Calculated properties

Sc2Hf2Sn2C (#139)
functional: r²SCAN
Hf quadrupolar coupling constant CQ (absolute value): 4902 MHz
maximum hafnium nuclear quadrupole resonance (NQR) frequency: 1050 MHz
principal component of the electric field gradient at the tin site: -5.22 ×10²¹ V/m²
Sn-site field-gradient asymmetry parameter: 0.00
principal component of the electric field gradient at the carbon site: 1.28 ×10²¹ V/m²
C-site field-gradient asymmetry parameter: 0.00

ScPd2Si2 (#139)
functional: r²SCAN
Pd quadrupolar coupling constant CQ (absolute value): 25.9 MHz
maximum palladium nuclear quadrupole resonance (NQR) frequency: 7.78 MHz
principal component of the electric field gradient at the silicon site: -0.48 ×10²¹ V/m²
Si-site field-gradient asymmetry parameter: 0.00

MgAl (P4/mmm)
functional: r²SCAN
Al quadrupolar coupling constant CQ (absolute value): 1.57 MHz
maximum aluminum nuclear quadrupole resonance (NQR) frequency: 0.470 MHz

Ba2MgPd4In3 (#115)
functional: r²SCAN
Mg quadrupolar coupling constant CQ (absolute value): 6.04 MHz
maximum magnesium nuclear quadrupole resonance (NQR) frequency: 1.81 MHz

RbK2TlF6 (#14)
functional: r²SCAN
K quadrupolar coupling constant CQ (absolute value): 2.48 MHz
maximum potassium nuclear quadrupole resonance (NQR) frequency: 1.43 MHz
principal component of the electric field gradient at the thallium site: 4.83 ×10²¹ V/m²
Tl-site field-gradient asymmetry parameter: 0.72

C7H6ClNO5 (#2)
functional: r2SCAN+rVV10
Cl quadrupolar coupling constant CQ (absolute value): 73.0 MHz
maximum chlorine nuclear quadrupole resonance (NQR) frequency: 36.6 MHz

Au4Zn2In (#63)
functional: r²SCAN
In quadrupolar coupling constant CQ (absolute value): 357 MHz
maximum indium nuclear quadrupole resonance (NQR) frequency: 59.0 MHz

CsCuHfS3 (#63)
functional: r²SCAN
Cu quadrupolar coupling constant CQ (absolute value): 3.89 MHz
maximum copper nuclear quadrupole resonance (NQR) frequency: 1.96 MHz
principal component of the electric field gradient at the hafnium site: 6.13 ×10²¹ V/m²
Hf-site field-gradient asymmetry parameter: 0.29
Hf quadrupolar coupling constant CQ (absolute value): 499 MHz
maximum hafnium nuclear quadrupole resonance (NQR) frequency: 106 MHz

Cs2NbI4F2 (#139)
functional: r2SCAN+rVV10
Nb quadrupolar coupling constant CQ (absolute value): 95.2 MHz
maximum niobium nuclear quadrupole resonance (NQR) frequency: 15.9 MHz
principal component of the electric field gradient at the iodine site: 28.9 ×10²¹ V/m²
I-site field-gradient asymmetry parameter: 0.16
I quadrupolar coupling constant CQ (absolute value): 480 MHz
maximum iodine nuclear quadrupole resonance (NQR) frequency: 143 MHz

Nb2CuSn (#123)
functional: r²SCAN
Cu quadrupolar coupling constant CQ (absolute value): 26.4 MHz
maximum copper nuclear quadrupole resonance (NQR) frequency: 13.2 MHz
principal component of the electric field gradient at the tin site: -13.0 ×10²¹ V/m²
Sn-site field-gradient asymmetry parameter: 0.00

Y2Rh4Zn2B (I4/mmm)
functional: r²SCAN
Zn quadrupolar coupling constant CQ (absolute value): 0.798 MHz
maximum zinc nuclear quadrupole resonance (NQR) frequency: 0.239 MHz
principal component of the electric field gradient at the boron site: 1.58 ×10²¹ V/m²
B-site field-gradient asymmetry parameter: 0.00
B quadrupolar coupling constant CQ (absolute value): 1.55 MHz
maximum boron nuclear quadrupole resonance (NQR) frequency: 0.777 MHz

MnCu8Zn6 (R-3)
functional: r²SCAN
Zn quadrupolar coupling constant CQ (absolute value): 10.2 MHz
maximum zinc nuclear quadrupole resonance (NQR) frequency: 2.78 MHz